Computed values

crystal	symmetry	system	theory	remark	result	experimental value
Zr2AsO	R-3m, #166	P = 7.5 GPa	revPBE	-	computed energy band gap 0.00 eV	-
BiTiLa2O6	R3, #146	-	PBE	-	largest on-site spin moment 0.750 μ_B	-
W2S3Se	-	two-dimensional crystal, +1% in-plane uniaxial strain perpendicular to the shortest lattice vector, other dimensions fixed	PBEsol	-	computed energy band gap 1.79 eV	-
Cu2SeTe	P-6m2	+1.6% uniaxial strain along [0001]	PBEsol	-	mean atomic volume 18.2 Å^3/atom	-
InScY2N4	Cm, #8	-	PBE	-	min. Sc–1NN distance 2.247 angstrom; maximum first-shell Sc–neighbour separation r_max 2.372 angstrom	-
Zn4Co2K2O7	Pnnm, #58	-	PBE+U	-	largest on-site spin moment 2.630 μ_B	-
germanium telluride	-	two-dimensional crystal, isotropic in-plane strain of -3%	PBEsol	-	strain energy 18.76 meV/atom; average in-plane stress σ_2D (+ tensile, − compressive) -2.474 N/m	-
hexagonal gallium nitride	-	+2.4% (10-10) biaxial strain	HSE06@PBE	-	computed energy band gap 2.48 eV	unstrained GaN (2H, P63mc): band gap = 3.39 eV (direct)
SnHfSiO6	P2221	P2221 order with 100% unlike pairs	MACE-MPA-0 (machine-learned potential)	-	formation energy -2.60 eV/atom	-
FeZr2	I4/mcm, #140	-	r2SCAN	-	DOS within ~0.2 eV of E_F 0.871 states/eV per atom	-
SnSi4Ge5	R3m, #160	-	GFN1-xTB (tight binding)	doubtful: the k-mesh, or the interpolation on it, may be too coarse	DOS within ~0.2 eV of E_F 0.064 states/eV per atom	-
lithium niobate	Amm2, #38	-	GW (G0W0 from LDA)	-	computed energy band gap 4.20 eV	LiNbO3 (R3c): band gap = 4.0 eV (approximate value)
CuPtAsS2	Cmc21, #36	+2.4% strain along the [010] axis, no transverse cell relaxation	PBEsol	-	strain energy 5.570 meV/atom; σ (uniaxial, tension positive) 4.208 GPa	-
Al6N3PAs2	Cm, #8	under uniaxial strain of -3% in the [001] direction	revPBE+D3(BJ)	-	computed energy band gap 0.26 eV	-
Au2Cs2Br5I	Fmm2, #42	-	PBE	-	mean atomic volume 38.7 Å^3/atom	-
Zn2Hg4Se3Te3	Pm, #6	+3% (100) biaxial strain	PBEsol	-	computed energy band gap 0.00 eV	-